Computed values

Crystal, System, Theory, Remark, "Formation energy E^f[X^q] of the lowest-energy site, q = +1 [eV]", "Formation energy at the energetically preferred site for net charge -1, taking only the hydride form for the -1 state [eV]", ΔE_f of OH adjacent to two trapped electrons at its lowest-energy site (q = -1) [eV]
H interstitial in low-density amorphous InGaZnO4 (5.24 g/cm³), "number of atoms: 168, sample index: 4, Fermi level: CBM, reference: ½H2", HSE06 (relaxed in HSE06), a learned potential made the glass; not checked against measurements, -0.94, 0.38, -0.44